Simulation summary

Calculations on a C atom (in C2H6N; bonded to 3 H and N; one of 2 alike) of the adsorbed product of the step Sn(NMe2)4 → Sn(NMe2)3* + NMe2* on clean TiN(100) surface (coverage 0.86 per nm²) with PBEsol ΔSCF on r²SCAN+rVV10 geometries (remark: its lab check passed, but had no case like this; the product may have lower forms; the hole is probably overscreened in this small cell) yield a core-level C 1s binding energy (from the Fermi level, calibrated to one measured line) of 286.02 eV.
With hybrid DFT (HSE06), we obtain for Y_Zr in monoclinic ZrO2 (charge +1, spin 1, about C1 symmetry, nucleus: O with 2 Zr at 2.12 to 2.14 Å, 1 O at 2.26 Å and 1 Y at 2.26 Å, 2.65 Å from the atom with the most spin) (remark: a lower, rearranged state exists) a principal ¹⁷O hyperfine value (smallest in size) of 3.18 MHz, a principal ¹⁷O hyperfine value (middle in size) of 4.26 MHz, a principal ¹⁷O hyperfine value (largest in size) of -107 MHz and a core-polarization part of the isotropic ¹⁷O hyperfine coupling of 31.5 MHz.
Calculations on near-interface H interstitial in HfSiO4/Si(001) (0.6 Å into the Si from interface 1, the upper (001) face of Si against HfSiO4, bonded to 1 O at charge +1, bonded to 2 Hf at charge -1) with TASK (remark: one site in one model; its depth differs with its charge; the same calculation in HSE06 missed its lab check) yield an effective correlation energy U (charge 0) of -1.48 eV.
With optB86b-vdW on r²SCAN geometries, we obtain for rhenium diffusion via vacancies in VN (space group P-6m2) (on V's site, paired with a vacancy of V) (remark: not checked against measurements; activation energies built on it missed their lab check) a migration barrier (along [001]) of 2.98 eV, a upper bound on the migration barrier (in all three dimensions) of 4.35 eV and a top of the highest hop in which the guest moves (above the lowest guest-vacancy pair) of 2.98 eV.
Calculations on one Ni atom filling a single Si vacancy in the uppermost plane of the Co/Si-terminated CoSi2 (110) facet (Ni relaxes off the site) with rev-vdW-DF2 (remark: this method missed its lab check on pure metals; metastable, as the impurity lies lower away from the site) yield a substitution energy (Ni taken from ferromagnetic solid Ni, Si returned to solid Si) of 0.57 eV and a segregation energy (from the like site 3.8 Å deep, negative if this site is favored) of -0.38 eV.
Calculations on the gas-phase protonolysis of the Co–Cp bond in CpCo(CO)2 by CH3OH, giving Co(CH3O)(CO)2 + CpH with ωB97X-D3(BJ) yield a reaction entropy at 298 K and 1 bar of 54.3 J/(mol K).
With rev-vdW-DF2, we obtain for Ni(CH2CHCH2)Cp adsorbed on Al/Ni-terminated NiAl(110) precovered with 22.4 Ni per nm² (0.94 nm² cell) (remark: this method missed its lab check on clean surfaces) a formation energy (against Ni(CH2CHCH2)Cp(g)) of -3.16 eV.
Calculations on randomly distributed O interstitials in Ni2Al3 (space group P-3m1) (12.0 per 100 lattice sites, begun near sites of Ni, with those atoms pushed between the sites instead) with DFT-PBEsol (remark: not fully relaxed) yield a change in energy per interstitial (if begun instead on the site that a learned potential chose) of 0.79 eV and a change in energy per interstitial (if begun instead on the site that a DFT search chose) of 0.58 eV.
With rev-vdW-DF2, we obtain for interstitial N in the Mo(111) subsurface (the most weakly bound atom of an adsorbed layer of 5.8 N atoms/nm² (3 per cell), with the others left on the surface, most stable site up to 2.15 Å deep) a height of N above the clean surface's top atoms of -2.40 Å, a distance from N to the nearest Mo of 2.04 Å, a distance from N to the nearest other N of the layer of 3.73 Å and a Bader charge of N of -1.41 e.
Calculations on SiI2N(CH3)2 adsorbed on Si-terminated Mo5Si3(110) with rev-vdW-DF2 (remark: this method missed its lab check; some starts fell apart, so it may be short-lived) yield a formation energy (against CH4(g), NH3(g), SiH4(g), HI(g) and H2(g)) of -1.66 eV.
With PBEsol on HSE06 geometries, we obtain for a nearest-neighbor Ge_Al–Hf_Al pair in α-Al2O3 (space group R-3c) (charge +1, spin 1/2, about C3 symmetry, nucleus: Al with 6 O at 1.83 to 2.05 Å, 2.92 Å from the atom with the most spin, mean of 3 alike) (remark: this charge is never the stable one; the isotropic part lacks core polarization) an isotropic ²⁷Al hyperfine coupling a of -4.05 MHz and an axial ²⁷Al hyperfine coupling b (A∥ = a + 2b) of 0.45 MHz.
Calculations on the reaction Ge-Se + NH3 → Ge-NH2 + H-Se of one molecule with one Ge-Se bond in amorphous GeSe2 (at one 2.38 Å bond picked as typical, with the attacked Ge bonded to 4 Se, and the leaving Se to 2 Ge at an angle of 80° to the bond) with PBE0-D3(BJ) on r²SCAN+rVV10 geometries (remark: barely checked against measurements; a learned potential made the glass; probably about 0.2 eV too low, to judge by coupled cluster on molecules; a higher saddle may lie on the way) yield a transition-state energy (relative to the free gas and the empty glass) of 0.96 eV and an activation barrier (from the molecule's lowest state beside the bond) of 1.48 eV.